First-principles data

formula & system & functional & remark & defect correlation energy U_eff [eV] \\
\hline
O_i in amorphous InGaZnO$_4$ with a low mass density of 5.53 g/cm³ & at a site where it rests at charge 0 as a peroxide ion, with O bonded to Zn at 1.96 Å, In at 2.13 Å, and O bonded to In at 2.18 Å, In at 2.24 Å, In at 2.33 Å & HISS & a learned potential made the glass; not checked against measurements, and a related check on crystals missed; a single hole may be bound too weakly; one site in one model; includes a lasting rearrangement of the glass & -2.05 \\